First-principles data

We ran r2SCAN+rVV10 on tetragonal Zn₂SiTe₄(101) (I4̄2m, No. 121) and found that its electron affinity (semilocal DFT) is 3.95 eV and its E_vac − E_VBM (semilocal DFT) is 5.49 eV.
We ran r2SCAN on cubic SnN₂(100) (Pa3̄, No. 205) and found that its γ_surf is 1.65 J m-2.
We ran HSE06 on Mg4ZnAl3Cr4S16 (P2/m) and found that its calculated band gap is 0.00 eV.
When triclinic Y₇Zr₈RuN₁₆ (P1̄, No. 2) is calculated with r2SCAN, the crystallographic density Dx is 6.74 g/cm^3, the decomposition energy (negative if stable) is 85 meV/atom, the cohesive energy is 6.72 eV/atom and the Fermi-level density of states is 0.30 per eV per atom.
When orthorhombic TaRu₂(110) (Pnma, No. 62) is calculated with r2SCAN, the γ_surf is 2.95 J m-2.
We ran r2SCAN+rVV10 on a neutral tellurium-site vacancy in rhombohedral LuBiTe₃ (R3̄m, No. 166) and found that its M_tot(with vacancy) − M_tot(pristine) is 0.00 μB.
We ran r2SCAN on monoclinic Y₄Ga₂O (P2₁/m, No. 11) and found that its formation energy from the elements is -1.33 eV/atom.
When orthorhombic Zr₃BiO(130) (Cmcm, No. 63) is calculated with r2SCAN, the γ_surf is 0.80 J m-2.
We ran r2SCAN on orthorhombic Rh₃B (Cmcm, No. 63) and found that its magnetization M is 0.31 μB/atom.
We ran r2SCAN on orthorhombic Y₃Mg₂Pd₃ (Cmcm, No. 63) and found that its volume per atom is 22.2 Å³ per atom.
We ran r2SCAN on a neutral La vacancy in La3GaO6 (Cmc21) (La-rich) and found that its energy of formation is 12.52 eV.
When Zn12Mo11SeO48 (C2) is calculated with r2SCANh, the calculated band gap is 3.33 eV.
When triclinic CaLaFeWO₆ (P1, No. 1) is calculated with r2SCAN+U+rVV10, the crystallographic density Dx is 6.91 g/cm^3 and the decomposition energy (negative if stable) is 38 meV/atom.
We ran r2SCAN on γ-Y₂Si₂O₇(011) (P2₁/c, No. 14) and found that its γ_surf is 1.29 J m-2.
When monoclinic La₂Mn₂Si₂C (C2/m, No. 12) is calculated with r2SCAN, the shear modulus G is 52 GPa and the E-modulus is 128 GPa.
When cubic LuScRu₂(311) (Fm3̄m, No. 225) is calculated with PBEsol, the work function is 3.44 eV.